Calculated properties

LaIr2Si2 in P4/nmm was studied in r2SCAN, where its main component Vzz of the EFG tensor at La equals 5.59 ×10²¹ V/m², its lanthanum electric field gradient (EFG) asymmetry parameter equals 0.00, its magnitude of e²qQ/h at the La site equals 27.9 MHz and its position of the highest-frequency peak in the lanthanum NQR spectrum equals 5.97 MHz.

NbNi3Al2 in P4/mmm was studied in r2SCAN, where its main component Vzz of the EFG tensor at Nb equals -2.32 ×10²¹ V/m², its niobium electric field gradient (EFG) asymmetry parameter equals 0.00, its magnitude of e²qQ/h at the Nb site equals 17.9 MHz, its position of the highest-frequency peak in the niobium NQR spectrum equals 2.99 MHz, its main component Vzz of the EFG tensor at Al equals 0.14 ×10²¹ V/m² and its aluminum electric field gradient (EFG) asymmetry parameter equals 0.00.